DFT results

When SnSr<sub>2</sub>BaO (space group P4/mmm) is calculated with DFT (LDA), the Voigt–Reuss–Hill shear modulus is 35.43 GPa, the E<sub>Hill</sub> is 86.26 GPa, the highest Γ-point phonon frequency of the simulation cell is 262.2 cm⁻¹, the Ba<sub>3</sub>SnO–Sr<sub>3</sub>SnO mixing energy (Pm-3m endmembers as reference) is 25.43 meV per atom, the Poisson's ratio (Hill) is 0.217 and the aggregate compressional wave velocity V<sub>P</sub> is 4.231 km/s.
When Ti2V4CN5 (space group P3m1) is calculated with PET-OMat-S (machine-learned potential), the Voigt–Reuss–Hill shear modulus is 210.7 GPa, the E<sub>Hill</sub> is 515.3 GPa, the second-order elastic constant C<sub>11</sub> is 598.1 GPa, the second-order elastic constant C<sub>12</sub> is 148.9 GPa, the second-order elastic constant C<sub>13</sub> is 132.0 GPa and the second-order elastic constant C<sub>33</sub> is 779.7 GPa.
We ran DFT-PBEsol on ordered Mg<sub>0.5</sub>Hg<sub>0.5</sub>S<sub>0.5</sub>Se<sub>0.25</sub>Te<sub>0.25</sub> (space group Cm) and found that its Voigt–Reuss–Hill shear modulus is 13.99 GPa, its E<sub>Hill</sub> is 38.26 GPa, its highest Γ-point phonon frequency of the simulation cell is 336.1 cm⁻¹, its Hg<sub>4</sub>S<sub>2</sub>SeTe–Mg<sub>4</sub>S<sub>2</sub>SeTe mixing energy (Cm endmembers as reference) is 17.20 meV per atom, its Poisson's ratio (Hill) is 0.367 and its aggregate compressional wave velocity V<sub>P</sub> is 3.471 km/s.
We ran PET-OMat-S (machine-learned potential) on ordered Co<sub>2</sub>NiAl<sub>0.5</sub>In<sub>2.5</sub> (space group I4/mmm) and found that its Voigt–Reuss–Hill shear modulus is 39.50 GPa, its E<sub>Hill</sub> is 107.2 GPa, its highest Γ-point phonon frequency of the simulation cell is 259.5 cm⁻¹, its Poisson's ratio (Hill) is 0.356, its aggregate compressional wave velocity V<sub>P</sub> is 4.457 km/s and its speed of sound (shear waves, polycrystal) is 2.105 km/s.
When B<sub>2</sub>NP (space group P-4m2) is calculated with PET-OMat-S (machine-learned potential), the Voigt–Reuss–Hill shear modulus is 195.3 GPa, the E<sub>Hill</sub> is 454.5 GPa, the second-order elastic constant C<sub>11</sub> is 475.3 GPa, the second-order elastic constant C<sub>12</sub> is 63.50 GPa, the second-order elastic constant C<sub>13</sub> is 117.1 GPa and the second-order elastic constant C<sub>33</sub> is 484.2 GPa.
When V2RhC (space group R-3m) is calculated with PET-OMat-S (machine-learned potential), the Voigt–Reuss–Hill shear modulus is 115.2 GPa, the E<sub>Hill</sub> is 296.1 GPa, the second-order elastic constant C<sub>11</sub> is 419.3 GPa, the second-order elastic constant C<sub>12</sub> is 111.3 GPa, the second-order elastic constant C<sub>13</sub> is 144.9 GPa and the second-order elastic constant C<sub>33</sub> is 425.4 GPa.
We ran MACE-MPA-0 (machine-learned potential) on ZnIrBa<sub>2</sub>N (space group P4/mmm) and found that its Voigt–Reuss–Hill shear modulus is 18.18 GPa, its E<sub>Hill</sub> is 47.54 GPa, its second-order elastic constant C<sub>11</sub> is 59.58 GPa, its second-order elastic constant C<sub>12</sub> is 13.92 GPa, its second-order elastic constant C<sub>13</sub> is 23.27 GPa and its second-order elastic constant C<sub>33</sub> is 179.5 GPa.
We ran SevenNet-0 (machine-learned potential) on Zr2Pt2GePb (space group R3m) and found that its Voigt–Reuss–Hill shear modulus is 20.65 GPa, its E<sub>Hill</sub> is 58.61 GPa, its second-order elastic constant C<sub>11</sub> is 147.4 GPa, its second-order elastic constant C<sub>12</sub> is 108.8 GPa, its second-order elastic constant C<sub>13</sub> is 106.0 GPa and its second-order elastic constant C<sub>33</sub> is 151.8 GPa.
We ran MACE-MPA-0 (machine-learned potential) on AlGaBP<sub>3</sub> (space group Imm2) and found that its Voigt–Reuss–Hill shear modulus is 42.49 GPa, its E<sub>Hill</sub> is 109.7 GPa, its Poisson's ratio (Hill) is 0.291, its empirical Vickers hardness estimate is 6.416 GPa, its aggregate compressional wave velocity V<sub>P</sub> is 6.741 km/s and its speed of sound (shear waves, polycrystal) is 3.660 km/s.
When Ba<sub>4</sub>O<sub>3</sub> (space group P-43m) is calculated with DFT (LDA), the Voigt–Reuss–Hill shear modulus is 9.40 GPa, the E<sub>Hill</sub> is 26.03 GPa, the second-order elastic constant C<sub>11</sub> is 44.87 GPa, the second-order elastic constant C<sub>12</sub> is 33.66 GPa, the second-order elastic constant C<sub>44</sub> is 13.29 GPa and the Poisson's ratio (Hill) is 0.384.
When SnInPd<sub>3</sub>Se<sub>2</sub> (space group R-3m) is calculated with PET-OMat-S (machine-learned potential), the Voigt–Reuss–Hill shear modulus is 26.27 GPa, the E<sub>Hill</sub> is 70.00 GPa, the second-order elastic constant C<sub>11</sub> is 98.22 GPa, the second-order elastic constant C<sub>12</sub> is 53.52 GPa, the second-order elastic constant C<sub>13</sub> is 48.25 GPa and the second-order elastic constant C<sub>33</sub> is 132.4 GPa.
When TlGeI<sub>3</sub> (space group R-3) is calculated with PET-OMat-S (machine-learned potential), the Voigt–Reuss–Hill shear modulus is 3.06 GPa, the E<sub>Hill</sub> is 7.79 GPa, the second-order elastic constant C<sub>11</sub> is 7.29 GPa, the second-order elastic constant C<sub>12</sub> is 3.38 GPa, the second-order elastic constant C<sub>13</sub> is 4.92 GPa and the second-order elastic constant C<sub>33</sub> is 13.17 GPa.
We ran DFT-PBEsol on MgBa<sub>3</sub>Te<sub>4</sub> (space group Pm-3m) and found that its Voigt–Reuss–Hill shear modulus is 17.35 GPa, its E<sub>Hill</sub> is 44.43 GPa, its highest Γ-point phonon frequency of the simulation cell is 124.7 cm⁻¹, its Poisson's ratio (Hill) is 0.281, its aggregate compressional wave velocity V<sub>P</sub> is 3.360 km/s and its speed of sound (shear waves, polycrystal) is 1.856 km/s.
We ran PET-MAD-S 1.6 (machine-learned potential) on ordered Sc<sub>2</sub>Se<sub>1.75</sub>S<sub>1.25</sub> (space group C2) and found that its Voigt–Reuss–Hill shear modulus is 38.19 GPa, its E<sub>Hill</sub> is 92.15 GPa, its highest Γ-point phonon frequency of the simulation cell is 330.8 cm⁻¹, its Sc<sub>2</sub>S<sub>3</sub>–Sc<sub>2</sub>Se<sub>3</sub> mixing energy (Fddd endmembers as reference) is 7.754 meV per atom, its Poisson's ratio (Hill) is 0.206 and its aggregate compressional wave velocity V<sub>P</sub> is 5.162 km/s.
We ran DFT-PBEsol on Li<sub>6</sub>AsBi (space group P-6m2) and found that its Voigt–Reuss–Hill shear modulus is 24.61 GPa, its E<sub>Hill</sub> is 58.29 GPa, its second-order elastic constant C<sub>11</sub> is 74.73 GPa, its second-order elastic constant C<sub>12</sub> is 19.65 GPa and its second-order elastic constant C<sub>13</sub> is 1.89 GPa.
When ordered Cs<sub>0.5</sub>K<sub>0.5</sub>CaAs (space group P4mm) is calculated with PET-OMAD-S+D3(BJ) (machine-learned potential), the Voigt–Reuss–Hill shear modulus is 10.06 GPa, the E<sub>Hill</sub> is 26.59 GPa, the second-order elastic constant C<sub>11</sub> is 46.00 GPa, the second-order elastic constant C<sub>12</sub> is 9.53 GPa, the second-order elastic constant C<sub>13</sub> is 18.29 GPa and the second-order elastic constant C<sub>33</sub> is 39.67 GPa.